Q: What does HSE06+D3(BJ) give for As at the S position (As_{S}) in In4Se3S (No. 186) (1 in every 6 substituted)?
A: The calculated width of the largest electronic gap close to EF is 0.595 eV, the calculated occupied-unoccupied gap is 0.066 eV and the highest spin magnetic moment among all atomic sites is 0.282 μ_B.

Q: What does DD-PBE0 give for TiZr2HfO8 (No. 12)?
A: The calculated width of the largest electronic gap close to EF is 4.325 eV and the calculated occupied-unoccupied gap is 4.325 eV.

Q: What does DFT (LDA) give for a neutral Li antisite on the Si site (Li_{Si}) in Li2SiO3 (No. 36) (36-atom supercell)?
A: The calculated width of the largest electronic gap close to EF is 4.448 eV and the calculated occupied-unoccupied gap is 0.000 eV.

Q: What does DSH give for LaSAt (No. 166)?
A: The calculated width of the largest electronic gap close to EF is 3.693 eV and the calculated occupied-unoccupied gap is 3.693 eV.

Q: What does DFT (LDA) give for Cu at the Cd position (Cu_{Cd}) in CdCa2AsSb (No. 36) (1 in every 6 substituted)?
A: The calculated width of the largest electronic gap close to EF is 0.536 eV and the calculated occupied-unoccupied gap is 0.000 eV.

Q: What does DFT-HSE06 give for neutral Ar in an interstitial position (Ar_{i}) in Mo2AlTlO8 (No. 164) (36-atom supercell)?
A: The calculated width of the largest electronic gap close to EF is 5.269 eV and the calculated occupied-unoccupied gap is 5.269 eV.

Q: What does HSE06+D3(BJ) give for Ta at the Ti position (Ta_{Ti}) in SnTiZrS6 (No. 156) (1 in every 4 substituted) (remark: doubtful)?
A: The calculated width of the largest electronic gap close to EF is 0.785 eV and the total spin moment per cell is 0.998 μ_B.

Task: estimate the MS-PBEl result for Al2ScN3 (No. 187).
Answer: calculated width of the largest electronic gap close to EF 2.792 eV and calculated occupied-unoccupied gap 2.792 eV